Computed values

| compound | space group | theory | formation energy per atom [eV atom⁻¹] |
|---|---|---|---|
| Al₃BN₂P₂ | P4̄m2 | GGA-PBEsol | -0.79 |
| NbCdI₄ | C2/m | optB88-vdW | -0.81 |
| Ag₄SnSb | P4/mmm | PET-OMat-S (machine-learned potential) | 0.04 |
| Tl₃SO₄F | P4̄3m | HSE | -1.43 |